Computed values

crystal  system  method  remark  electronic reaction energy [eV]  reaction free energy with each gas at 1 bar (200 °C) [eV]  reaction free energy with each gas at 1 bar (300 °C) [eV]  reaction free energy with each gas at 1 bar (400 °C) [eV]
the reaction RuOF4(g) + 2 N2H4(g) → Ru(s) + NHNH(g) + N2(g) + H2O(g) + 4 HF(g)  -  r2SCAN+rVV10//rev-vdW-DF2  this method missed its lab check, putting depositions too far uphill  -3.40  -6.39  -6.94  -7.50
reaction 2 MoOF4(g) + 3/4 Si2H6(g) → Mo(s) + MoO2F2(g) + 3/2 SiF4(g) + 9/4 H2(g)  -  rev-vdW-DF2  this method missed its lab check, putting depositions too far uphill  -5.73  -6.73  -6.92  -7.12
reaction Ni(CO)4(gas) + 2 SiH3N(CH3)2(gas) ⟶ NiSi2(solid) + 2 HN(CH3)2(gas) + 4 CO(gas) + 2 H2(gas)  -  optB88-vdW//rev-vdW-DF2  this method missed its lab check, putting depositions too far uphill  2.24  -0.86  -1.48  -2.09
the reaction Ir(EtCp)(cod)(g) + 9/4 (CH3)3CNH2(g) → Ir(s) + 87/8 C2H4(g) + 9/4 HCN(g)  cod: 1,5-cyclooctadiene  RPBE//rev-vdW-DF2  this method missed its lab check, putting depositions too far uphill  8.41  -0.69  -2.37  -4.04
reaction 14/3 WSi2(s) + W((CH3)3CN)2(N(CH3)2)2(g) → Si3N4(s) + 19/3 SiC(s) + 17/3 WC(s) + 15 H2(g)  -  RPBE//rev-vdW-DF2  this method missed its lab check, putting depositions too far uphill  0.55  -9.67  -11.10  -12.57
the reaction WCl5(g) + 9/2 SiH3CH3(g) → WSi2(s) + 5/2 SiCl2(g) + 27/4 H2(g) + 9/2 CH3(g)  -  r2SCAN+rVV10//rev-vdW-DF2  this method missed its lab check, putting depositions too far uphill  9.01  3.14  2.10  1.04
the reaction Rh(Me-amd)(CO)2(g) + 5/2 O3(g) → Rh(s) + 2 HCN(g) + 3 CO(g) + 5/2 O2(g) + CH4(g) + 3/2 H2O(g)  Me-amd: N,N'-dimethylacetamidinate  optB88-vdW//rev-vdW-DF2  this method missed its lab check, putting depositions too far uphill  -4.13  -9.06  -10.00  -10.93
reaction 23 Mo(s) + Mo(N(CH3)2)4(g) → 8 Mo2C(s) + 4 Mo2N(s) + 12 H2(g)  -  RPBE//rev-vdW-DF2  this method missed its lab check, putting depositions too far uphill  -2.38  -11.24  -12.49  -13.79
the reaction Co(tmeda)Cl2(g) + 3 SiH4(g) → CoSi2(s) + tmeda(g) + SiCl2(g) + 6 H2(g)  tmeda: tetramethylethylenediamine  optB88-vdW//rev-vdW-DF2  this method missed its lab check, putting depositions too far uphill  -0.83  -3.30  -3.75  -4.21
reaction Al(C2H5)3(g) + Rh(CH2CHCH2)(CO)2(g) → RhAl(s) + CH3CHCH2(g) + 3 C2H4(g) + 2 CO(g) + H2(g)  -  rev-vdW-DF2  this method missed its lab check, putting depositions too far uphill  1.18  -2.39  -3.05  -3.69
reaction 2 Ru(tmm)(CO)3(g) + 3 SiH4(g) → Ru2Si3(s) + 4 C2H2(g) + 6 CO(g) + 8 H2(g)  tmm: trimethylenemethane  r2SCAN+rVV10//rev-vdW-DF2  this method missed its lab check, putting depositions too far uphill  11.30  1.63  -0.14  -1.91
reaction 10/3 TaSi2(s) + TaCp(CO)4(g) → 2 SiO2(s) + 14/3 SiC(s) + 13/3 TaC(s) + 5/2 H2(g)  -  RPBE//rev-vdW-DF2  this method missed its lab check, putting depositions too far uphill  -10.78  -11.06  -10.99  -10.93
the reaction 1/2 [RuF5]2(g) + 3/4 Si3H8(g) → RuSi(s) + 5/4 SiF4(g) + 3 H2(g)  -  optB88-vdW//rev-vdW-DF2  this method missed its lab check, putting depositions too far uphill  -11.05  -12.61  -12.91  -13.20
the reaction 13 Al(CH3CH(CH2)CH3)3(g) + 3 TiF4(g) → Ti3Al(s) + 12 Al(CH3CH(CH2)CH3)2F(g) + 15/2 CH3CH(CH3)CH3(g) + 15/2 CH3C(CH2)CH3(g)  -  rev-vdW-DF2  this method missed its lab check, putting depositions too far uphill  -1.03  -10.17  -12.01  -13.81
reaction 1/2 [Cu(Me-amd)]2(g) + 3 Al(CH3)3(g) → CuAl2(s) + Al(Me-amd)(CH3)2(g) + 7 CH3(g)  Me-amd: N,N'-dimethylacetamidinate  RPBE//rev-vdW-DF2  this method missed its lab check, putting depositions too far uphill  9.45  6.00  5.40  4.81
reaction CoCp2(g) + 2 Al(CH3)2Cl(g) + 6 H2(g) → CoAl(s) + Al(CH3)Cl2(g) + 2 CH3CHCH2(g) + 2 C2H4(g) + CH3(g) + 2 CH4(g)  -  r2SCAN+rVV10//rev-vdW-DF2  this method missed its lab check, putting depositions too far uphill  -2.97  -1.86  -1.82  -1.75